Simulation summary

a learned potential, on a structure that it relaxed and DFT didn't run on Ti₈N₅ (P-4m2), partner: sapphire(0001), face: (1 0 0) finished: W_ad on sapphire(0001) (relaxed and evaluated with an ML potential, no DFT relaxation) = 1.03 J/m2, MLIP wetting ratio on sapphire(0001) (MLIP-relaxed structure, no DFT relaxation) = 0.25